DFT results

| formula | functional | calculated band gap [eV] |
|---|---|---|
| spinel Lu2CdSe4 | HSE06+D3 | 1.49 |